Calculated properties

MnFeB (C2/m), (1-11) face by r2SCAN => surface energy per unit area 2.7 J/m^2